Simulation summary

formula; system; theory; displacement of H from the lattice site [Å]
β-silicon nitride; H(N), 2c (threefold axis) N site, charge -2, H relaxed off-site into an interstitial–vacancy pair; DFT (r2SCAN); 1.25